First-principles data

Formula & Symmetry & Theory & Remark & Result \\
\hline
tetragonal potassium calcium iron arsenide (KCaFe4As4) & P4/mmm & DFT (PBE) & - & volume 18.8 Å3/atom \\
TiOF & Pmmn & r2SCAN+rVV10 & - & computed E_g 0.06 eV \\
hexagonal Ho-Au compound HoAu3 & P6_3/mmc & DFT (PBE) & 4f levels left out & computed E_g 0.00 eV \\
triclinic cesium thallium strontium bromide (Cs2TlSrBr5) & P-1 & DFT (r2SCAN) & - & total magnetic moment per atom 0.00 μ_B/atom \\